First-principles data

Crystal, Space group, System, Functional, Result
(101̄)-oriented monoclinic ZrSe₂S surface, P2₁/m, "top layer S, then 2 Se", r2SCAN+rVV10, outward relaxation of surface S atoms relative to the slab center -0.08 angstrom
(100)-oriented triclinic C₁₂H₁₄O₁₆Zn₃ surface, P1̄, "top layer ZnO, then H", r2SCAN+rVV10, outward relaxation of surface O atoms relative to the slab center -0.11 angstrom; outward relaxation of surface Zn atoms relative to the slab center -0.59 angstrom
(001)-oriented ZrSi2-type HfSi₂ surface, -, "top layer half a plane of HfSi₂, then HfSi₂", DFT-r2SCAN, outward relaxation of surface Hf atoms relative to the slab center -0.13 angstrom
(011)-oriented triclinic SrCo(CO₃)₂ surface, P1̄, "top layer O, then O and C", r2SCAN+U, outward relaxation of surface O atoms relative to the slab center -0.26 angstrom
(010)-oriented monoclinic Ca₄RhAg surface, C2/c, "top layer 2 Ca, then Ag", DFT-r2SCAN, outward relaxation of surface Ca atoms relative to the slab center -0.06 angstrom
Ba2CaTe3, P-3m1, "(10-10) surface, ending in BaTe over CaTe", r2SCAN+rVV10, outward relaxation of surface Ba atoms relative to the slab center -0.15 angstrom; outward relaxation of surface Te atoms relative to the slab center 0.16 angstrom
(0001)-oriented hcp Zn surface, P6₃/mmc, "top layer Zn, then Zn", DFT-r2SCAN, outward relaxation of surface Zn atoms relative to the slab center -0.11 angstrom
EuPd2Si2, I4/mmm, "(101) surface, ending in half a plane of Eu over Pd", DFT-r2SCAN, outward relaxation of surface Eu atoms relative to the slab center -0.11 angstrom
InGeS3, P-31m, "(2-1-15) surface, ending in 0.5 S (out of InGeS3) over Ge0.5S1.5 (out of InGeS3), InGe0.5S1.5 (out of InGeS3), InGeS2.5 (out of InGeS3) and InGeS3", r2SCAN+rVV10, outward relaxation of surface S atoms relative to the slab center 0.95 angstrom
(100)-oriented cubic YPtSb surface, F4̄3m, "top layer half a plane of Pt, then YSb", DFT-r2SCAN, outward relaxation of surface Pt atoms relative to the slab center -0.57 angstrom
(110)-oriented cubic ScRhTe surface, F4̄3m, "top layer ScRhTe, then ScRhTe", DFT-r2SCAN, outward relaxation of surface Sc atoms relative to the slab center -0.15 angstrom; outward relaxation of surface Rh atoms relative to the slab center -0.22 angstrom; outward relaxation of surface Te atoms relative to the slab center 0.17 angstrom
(100)-oriented orthorhombic Ca₅Sb₂As₂ surface, Cmce, "top layer As, then 2 Ca", r2SCAN+rVV10, outward relaxation of surface As atoms relative to the slab center -0.10 angstrom